Computed values

[r²SCAN] orthorhombic ThMn2B2 (thorium manganese boride) (Fddd): total magnetic moment per atom = 0.0 μ_B/atom